Simulation summary

rutile SnO₂ in P4₂/mnm, tetragonal, Pd atom occupying a Sn lattice site (Pd(Sn)), charge -1, spin 1/2, about C2h symmetry, nucleus: Sn with 6 O at 2.00 to 2.08 Å, 3.19 Å from the atom with the most spin, mean of 2 alike by DD-PBE0 on HSE06 geometries (remark: the isotropic part lacks core polarization) → a_iso(¹¹⁹Sn) 91.4 MHz, axial component b of the tin-119 hyperfine tensor (A∥ = A_iso + 2b) -5.73 MHz